Computed values

1. GeH4/r-SnO2(110) (clean), coverage 0.78 × 10¹⁴ cm⁻², molecular state: r2SCAN+rVV10 (remark: at best metastable, as a reacted form is lower in r2SCAN+rVV10) length of the shortest adsorbate-to-surface H-Sn bond 2.06 Å, largest Ge-H bond length change upon adsorption 0.062 Å